A surface Co atom (bonded to 9 Co, and to 2 C of the adsorbate; 0.1 Å above the adsorbate-free surface's top heavy atom; one of 2 alike) beside intact adsorbed PhSH on clean Co(0001) (coverage 1.19 per nm²) was studied in PBEsol ΔSCF on r²SCAN+rVV10 geometries (remark: its lab check passed, but had no case like this; at best metastable, as a reacted form is lower; about the mean of a spin-split line), where its ΔBE(Co 2p3/2) vs. the substrate peak equals -0.12 eV.

A surface Co atom (bonded to 7 Si, and to Zr of the adsorbate; 0.6 Å below the adsorbate-free surface's top heavy atom; one of 3 alike) beside intact adsorbed ZrCp(NMe2)3 on clean CoSi2(111) with the surface stacking sequence Si/Co/Si (coverage 0.91 per nm²) was studied in RPBE ΔSCF on r²SCAN+rVV10 geometries (remark: its lab check passed, but had no case like this; partly dissociated, with a bond stretched by over 18%), where its ΔBE(Co 2p3/2) vs. the substrate peak equals -0.17 eV.

Within HSE06 ΔSCF on r²SCAN+rVV10 geometries, a Co atom (in a molecule with no bond to the surface; bonded to 7 C) of intact adsorbed CoCp(CO)2 on α-Al2O3 (0001) (hydroxylated, bridging OH: 15.3 nm⁻²) (coverage 0.73 per nm²) (remark: not checked against measurements; less sure for a transition metal in a compound) is found to have a core-level Co 2p3/2 binding-energy shift relative to Co bonded to 7 C in gaseous CoCp(CO)2 of -0.71 eV.